Simulation summary

| Crystal | Symmetry | System | lab value | Method | Remark | Result |
|---|---|---|---|---|---|---|
| In₂TeS | #31 | (100) face, 8.4 Å thick film | - | RPBE | doubtful: it includes the strain energy of another functional's geometry | surface energy -0.1 J/m² |
| K5Sr2Sb3 | Fmmm | Rb substituting for K (12-fold site), 1 in 15 | - | DFT (PBE) | - | lattice constant a 8.142 Å; lattice constant b 8.146 Å; lattice constant c 25.89 Å; mean distance from the doped site to its 12 nearest neighbours 3.878 Å; change in volume per atom 0.360 % |
| VNbCN | #156 | (112̄0) face, 8.7 Å thick film | - | DFT (PBE) | - | surface energy 2.5 J/m² |
| Zn₃CdO₄ | #215 | - | - | DFT (PBE) | - | formation energy -1.3 eV per atom |
| TiVSi4 | Amm2 | (010) surface, 6.9 Å film | - | DFT-LDA | - | density of states within about 0.2 eV of the Fermi level 0.520 states/eV per atom |
| stannite Cu2CdSnS4 | I-42m | neutral Cd-on-S antisite, 32-atom cell, from the pure elements | - | DFT (PBE) | - | formation energy 2.0 eV |
| Cd₆SeS₅ | #8 | - | - | DFT (r2SCAN) | - | volume 26 Å³ per atom |
| MgGeN2 | P3m1 | (11-20) surface, 9.6 Å film | - | DFT (PBEsol) | - | mean distance to the nearest neighbour 1.866 Å; distance between the film's outermost nuclei 8.580 Å; shortest distance between two atoms 1.747 Å |
| SnSiO₄ | #5 | - | - | DFT (PBE) | - | lattice constant a 9.141 Å; lattice constant b 5.263 Å; lattice constant c 9.157 Å; density 3.180 g/cm³; mean distance to the nearest neighbour 1.768 Å; β of the conventional cell 91.72 ° |
| TiNb₂Co₉ | #65 | - | - | PET-OMat-S (machine-learned potential) | - | formation energy -0.2 eV per atom |
| ScBiFe2O6 | R3 | - | - | DFT (PBE) | not the ground state; doubtful: the average over energy may be far from the value at the Fermi level itself, and can even change the other way | density of states within about 0.4 eV of the Fermi level 0.285 states/eV per atom; spin polarisation near the Fermi level -10.83 % |
| HfTaNbC₃ | #156 | - | - | DFT (PBE) | - | lattice constant a 3.207 Å; lattice constant c 7.840 Å |
| bct C | #139 | - | C (diamond, Fd-3m): hole mass = 1.1 m_e (single crystal, 1e+16 carriers per cm³, 300 K, type IIb, p-type, optical) | DFT-LDA | - | hole mass (harmonic mean over directions) 0.513 m_e; highest zone-centre vibration of the computed cell 1343 cm⁻¹ |
| ZrHf₂TiO₈ | #21 | - | - | MACE-MPA-0 (machine-learned potential) | - | energy of mixing from ZrTi3O8 and ZrHf3O8 in the C222 structure 4.725 meV/atom |
| BiSb3SeTe5 | Cm | sheet, 2 layers | - | r2SCAN+rVV10 | - | electron affinity 4.4 eV |
| KNa₂AsO₄ | #121 | Sn_As, 1 of 4 replaced | - | PET-OMat-S+D3(BJ) (machine-learned potential) | - | substitution energy 2.7 eV |